the gas-phase dissociation FeCl(CO)3 → FeCl(CO)2 + CO
functional: PBE0-D3(BJ)//ωB97X-D3(BJ)
remark: not checked against measurements; a ground state's spin is unsure
bond dissociation energy (BDE) at 0 K: 0.74 eV

gas-phase bond fission of SiH<sub>2</sub>FI yielding SiH<sub>2</sub>I + F
functional: PBE0-D3(BJ)//ωB97X-D3(BJ)
remark: not checked against measurements
bond dissociation energy (BDE) at 0 K: 6.15 eV

gas-phase dissociation GeMe3(SMe) → GeMe3 + SMe
functional: r2SCAN-D4//ωB97X-D3(BJ)
remark: not checked against measurements
bond dissociation energy (BDE) at 0 K: 3.24 eV

gas-phase dissociation GeMe2F → GeMe2 + F
functional: PBE0-D3(BJ)//ωB97X-D3(BJ)
remark: not checked against measurements; a structure keeps a stray imaginary mode
bond dissociation energy (BDE) at 0 K: 4.35 eV

the gas-phase dissociation WF5(NCO) → WF4(NCO) + F
functional: ωB97M-V//ωB97X-D3(BJ)
remark: not checked against measurements
bond dissociation energy (BDE) at 0 K: 4.68 eV

gas-phase bond fission of CH<sub>4</sub> yielding CH<sub>3</sub> + H
functional: B2GP-PLYP-D3(BJ)//ωB97X-D3(BJ)
remark: not checked against measurements
bond dissociation energy (BDE) at 0 K: 4.36 eV

the gas-phase dissociation SnCl3(acac) → SnCl3 + acac, acac: acetylacetonato
functional: PBE0-D3(BJ)//ωB97X-D3(BJ)
remark: not checked against measurements
bond dissociation energy (BDE) at 0 K: 2.96 eV

gas-phase dissociation MoCp2Me → MoCp2 + CH3
functional: ωB97M-V//ωB97X-D3(BJ)
remark: not checked against measurements
bond dissociation energy (BDE) at 0 K: 1.80 eV

gas-phase dissociation HtBu-amd → (CH3)3CNHC(CH2)NC(CH3)3 + H, parent molecule: N,N'-di-tert-butylacetamidine
functional: PBE0-D3(BJ)//ωB97X-D3(BJ)
remark: not checked against measurements
bond dissociation energy (BDE) at 0 K: 3.94 eV

the gas-phase dissociation CH2ClBr → CH2Cl + Br
functional: ωB97M-V//ωB97X-D3(BJ)
remark: not checked against measurements
bond dissociation energy (BDE) at 0 K: 2.65 eV

gas-phase dissociation GaMe3(NH3) → GaMe3 + NH3
functional: CCSD(T)//ωB97X-D3(BJ)
remark: not checked against measurements
bond dissociation energy (BDE) at 0 K: 0.69 eV

the gas-phase dissociation Al(CH2Ph)Cl2 → Al(CH2Ph)Cl + Cl
functional: ωB97M-V//ωB97X-D3(BJ)
remark: not checked against measurements
bond dissociation energy (BDE) at 0 K: 5.14 eV